Computed values

DD-PBE0 on HSE06 geometries predicts that the Ta-Si pair (TaHf–SiHf) in orthorhombic HfO$_{2}$ (hafnium oxide) [#29] (charge -2, spin 1/2, about C1 symmetry, nucleus: O with 2 Hf at 2.01 to 2.21 Å and 1 Ta at 2.09 Å, 2.09 Å from the atom with the most spin) (remark: the electron may be partly the host's own) has an isotropic ¹⁷O hyperfine coupling a of 3.10 MHz, an axial ¹⁷O hyperfine coupling b (A∥ = a + 2b) of -3.09 MHz and a net spin on the atom (in its Voronoi cell) of 0.032 electrons. DD-PBE0 on HSE06 geometries gives substitutional Os on the Al site (OsAl) in corundum (alumina) (charge -2, spin 1/2, about C1 symmetry, nucleus: O with 4 Al at 1.79 to 2.08 Å, 4.34 Å from the atom with the most spin) (remark: this charge is never the stable one) an isotropic ¹⁷O hyperfine coupling a of -6.42 MHz, an axial ¹⁷O hyperfine coupling b (A∥ = a + 2b) of -0.49 MHz, a quadrupole coupling eQVzz/h of ¹⁷O of -2.29 MHz and a net spin on the atom (in its Voronoi cell) of 0.003 electrons. PBEsol on HSE06 geometries predicts that the Ga-Cl pair (GaZr–ClO) in m-zirconia (charge +1, spin 1/2, on the O site with 3 Zr at a mean 2.09 Å, about C1 symmetry, nucleus: O with 1 Ga at 2.07 Å and 3 Zr at 2.26 to 2.30 Å, 2.63 Å from the atom with the most spin) (remark: this charge is never the stable one) has an isotropic ¹⁷O hyperfine coupling a of -0.74 MHz, an axial ¹⁷O hyperfine coupling b (A∥ = a + 2b) of -4.87 MHz, a quadrupole coupling eQVzz/h of ¹⁷O of -2.28 MHz and a net spin on the atom (in its Voronoi cell) of 0.029 electrons.